Pd2OsZr6 (P-62m) was studied in DFT (PBEsol), where its mean atomic volume equals 19.6 Å3/atom. Within r²SCAN+rVV10, FrIF (I4/mmm) is found to have a mean atomic volume of 34.8 Å3/atom.